First-principles data

Ag2Au (C2/m); DFT-r2SCAN; resistivity times mean free path along worst axis 11.1 ×10⁻¹⁶ Ω m²
Ca2Pt2Cd (Immm); DFT-r2SCAN; resistivity times mean free path along worst axis 21.6 ×10⁻¹⁶ Ω m²
Ti3TaIr12 (P4/mmm); DFT-r2SCAN; resistivity times mean free path along worst axis 11.8 ×10⁻¹⁶ Ω m²
Zr6AgIn5 (Cmmm); DFT-r2SCAN; resistivity times mean free path along worst axis 29.0 ×10⁻¹⁶ Ω m²